Simulation summary

We ran HSE on ordered Rb0.5Na0.5PbBi (space group #156) and found that its calculated minimum direct band gap is 0.503 eV.

When a free-standing 2D crystal of ordered W0.5Mo0.5O3 (-0.8% biaxial strain in its plane) is calculated with HSE12s, the calculated minimum direct band gap is 3.899 eV, the hole effective mass (harmonic mean over directions) is 1.059 mₑ, the strain energy is 1.856 meV/atom and the average in-plane stress (tensile positive) is -1.783 N/m.

We ran RS-DDH on YInOS2 (space group P4/nmm) and found that its calculated minimum direct band gap is 2.325 eV.

When C7H6ClNO4S (space group #2) (-1% uniaxial strain along [001]) is calculated with HSE12 (remark: doubtful: the cell may not be fully relaxed), the calculated minimum direct band gap is 4.001 eV.

We ran SG4 on Zn4Li10O9 (space group #137) (+1% biaxial strain in the (001) plane) and found that its calculated minimum direct band gap is 2.329 eV.

We ran DD-RSH-CAM on AgBGe4N4 (space group #215) and found that its calculated minimum direct band gap is 2.975 eV.

We ran B3PW91 on cinnabar cadmium telluride (space group #152) (+3% shear strain between [11-20] and [1-100]) (remark: doubtful) and found that its calculated minimum direct band gap is 1.333 eV. As measured, unstrained CdTe (cubic, F-43m) has a band gap of 1.45 eV.

We ran HSE on Zn2HgBeSe4 (space group #160) (+3% uniaxial strain along [0001]) and found that its calculated minimum direct band gap is 1.102 eV.

We ran GGA-PBEsol on VPO5 (space group P42/mbc) (-1% uniaxial strain along [001]) and found that its calculated minimum direct band gap is 1.815 eV.

We ran PBEsol0 on C20H17ClN2O4 (space group #1) (at 4 GPa) and found that its calculated minimum direct band gap is 4.774 eV.

We ran GW (G0W0@r²SCAN) on SnPb5S3Te3 (space group #156) and found that its calculated minimum direct band gap is 0.832 eV and its median of the energy distribution of optical transitions is 2.686 eV.

When MoY2Ca3O9 (space group #164) is calculated with B1WC, the calculated minimum direct band gap is 3.513 eV.

We ran MS0 on SnGe2Si2 (space group Imm2) and found that its calculated minimum direct band gap is 0.489 eV.

We ran HSE on InGa2PAs2 (space group #156) (+3% biaxial strain in the (0001) plane) and found that its calculated minimum direct band gap is 0.784 eV, its strain energy is 20.40 meV/atom and its average of the two in-plane principal stresses (tension taken as positive) is 4.028 GPa.

When SnRhTe (space group #14) (+3% biaxial strain in the (010) plane, other dimensions held) is calculated with r²SCANh, the calculated minimum direct band gap is 0.824 eV.

When UPb2P2O10 (space group #12) is calculated with HISS (remark: doubtful: it relaxed to a cell whose proportions differ from the given one's by over 8%), the calculated minimum direct band gap is 5.770 eV and the hole effective mass (harmonic mean over directions) is 2.445 mₑ.